Simulation summary

At the hybrid DFT (HSE06) level, Au on Hf's site in HfZrO4 in Pc (polar orthorhombic phase, Hf and Zr in alternate (001) planes, charge 0, spin 1/2, about C1 symmetry, nucleus: O with 1 Au at 2.04 Å, 2 Zr at 2.20 to 2.31 Å and 1 Hf at 2.29 Å, 2.85 Å from the atom with the most spin) shows a ¹⁷O hyperfine coupling (Axx + Ayy + Azz)/3 of -7.54 MHz, a ¹⁷O anisotropic HFCC A_aniso (A∥ = A_iso + 2A_aniso) of -4.72 MHz, a ¹⁷O NQCC of -7.00 MHz, an asymmetry parameter η of 0.18, a spin density integrated over the atom's Voronoi cell of 0.025 electrons and a s-orbital spin population in the atom's PAW sphere of 0.001 electrons.